Within MACE-MPA-0 (machine-learned potential), SbTiO₃ in R3m, #160 (remark: without LO-TO splitting) is found to have a highest zone-center phonon of 439 cm⁻¹.
CoIn₂ in Fddd, #70 (uniaxial strain ε = -0.75% along [001]) was studied in HSE06, where its density of states within about 0.4 eV of the Fermi level equals 0.454 states/eV per atom, its energy relative to the unstrained cell equals 0.507 meV/atom and its uniaxial stress, positive in tension equals -1.214 GPa.
Within r2SCAN, Pd₄NiAuIn₆ in I4/mmm, #139 is found to have a volume of 17.5 Å³ per atom.
Within r2SCAN+rVV10, ZrSn3SSe7 in Cm is found to have a lattice constant a of 25.62 Å, a lattice constant b of 3.801 Å, a lattice constant c of 6.616 Å, a density of 5.493 g/cm³, a mean distance to the nearest neighbour of 2.668 Å and a β of the conventional cell of 104.5 °.